Computed values

With DFT (PBEsol), we obtain for Ru3Pd3Al5In [Cmm2, #35] a computed energy band gap of 0.00 eV.
With HISS, we obtain for Sr4IrAg3 [R-3m, #166] a DOS near E_F (about ±0.2 eV) of 0.433 states/eV per atom.
With PET-MAD-S 1.6 (machine-learned potential), we obtain for BaZnGa2In [I-4m2, #119] an E_f of -0.47 eV atom⁻¹.
With DFT (r2SCAN), we obtain for CrV2WN4 [P-6m2] a V/N of 8.9 Å^3/atom.